First-principles data

Compound, Symmetry, System, Method, Lowering of the step energy by relaxation (per period) [meV], "Number of missing neighbours per period (within 2.92 Å, beyond the terraces')", Step period [Å], Step height [Å]
Co, P63/mmc, "step along [0001] on the (10-10) surface, unreconstructed, terrace ending in a close pair of planes, one layer high, from the vicinal (4-1-30) surface with terraces 8.6 Å wide, second lowest-energy edge termination in PBEsol, whose least coordinated atom is Co with 5 neighbours", DFT-PBEsol, 131, 5, 3.96, 2.13